Computed values

the strontium calcium oxide Sr₂CaO₃ in P3̄m1, No. 164 was studied in r²SCAN, where its magnetization M equals 0.00 μB/atom.
Within r2SCAN+rVV10, NbSe₃Br in C2/m, No. 12 is found to have a magnetization M of 0.00 μB/atom.
RhGeTe in P2₁/c, No. 14 was studied in r2SCAN+rVV10, where its magnetization M equals 0.00 μB/atom.
CdCu₂SiS₄ in I4̄2m, No. 121 was studied in r²SCAN, where its magnetization M equals 0.00 μB/atom.
Within r2SCAN+rVV10, In₉RbAs₈Te₂ in R3m, No. 160 is found to have a magnetization M of 0.00 μB/atom.
dilead trioxide in R3̄, No. 148 was studied in r2SCANh, where its magnetization M equals 0.00 μB/atom.
Within r²SCAN, HoZnPO in P4/nmm (remark: 4f moments left out) is found to have a magnetization M of 0.00 μB/atom.
La₇Ba₂As₃Se₆ in I4/mmm, No. 139 was studied in r²SCAN, where its magnetization M equals 0.00 μB/atom.
Within HSE06, the cesium indium gallium oxide Cs₂InGaO₄ in I4̄, No. 82 is found to have a magnetization M of 0.00 μB/atom.
MgAlSbTe in Pca21 was studied in r2SCAN+rVV10, where its magnetization M equals 0.00 μB/atom.
Within r2SCAN+rVV10, NbCu₂CsSe₂S₂ in Ama2, No. 40 is found to have a magnetization M of 0.00 μB/atom.
Mo₆ThSe₃S₅ in R3, No. 146 was studied in r2SCAN+rVV10, where its magnetization M equals 0.00 μB/atom.
magnesium aluminium oxide spinel in Fd3̄m, No. 227 was studied in r²SCAN, where its magnetization M equals 0.00 μB/atom.
Within r²SCAN, BaZn2As2 in P-3m1 is found to have a magnetization M of 0.00 μB/atom.
Within r2SCAN+rVV10, LiBa3BiTe2 in Cmce is found to have a magnetization M of 0.00 μB/atom.
YbGeF₆ in R3̄, No. 148 was studied in r²SCAN, where its magnetization M equals 0.00 μB/atom.
Within r2SCAN+rVV10, the sodium vanadium selenide Na₃VSe₄ in Pna2₁, No. 33 is found to have a magnetization M of 0.00 μB/atom.
Within r2SCAN+rVV10, the sodium bismuth titanium oxide NaBiTiO₄ in Pca2₁, No. 29 is found to have a magnetization M of 0.00 μB/atom.
the yttrium indium oxide Y₃InO₆ in R3̄, No. 148 was studied in r²SCAN, where its magnetization M equals 0.00 μB/atom.
cubic double perovskite strontium aluminum niobate was studied in HSE06, where its magnetization M equals 0.00 μB/atom.
Within HSE06, the magnesium ruthenium molybdenum oxide Mg₁₇RuMo₆O₃₆ in P1, No. 1 is found to have a magnetization M of 0.00 μB/atom.
TaWN in P4/nmm was studied in r²SCAN, where its magnetization M equals 0.00 μB/atom.
the titanium tin boride Ti₅Sn₂B₈ in P3̄m1, No. 164 was studied in r²SCAN, where its magnetization M equals 0.00 μB/atom.
RuIn₃ intermetallic in P4₂/mnm, No. 136 was studied in r²SCAN, where its magnetization M equals 0.00 μB/atom.